At the optB86b-vdW level, L12 VIr3 shows a near-Fermi-level density of states (DOS, window half-width ≈ 0.4 eV) of 0.706 states/eV per atom.
At the vdW-DF2 level, La2Lu4IrTe2 (Amm2) shows a near-Fermi-level density of states (DOS, window half-width ≈ 0.4 eV) of 0.954 states/eV per atom.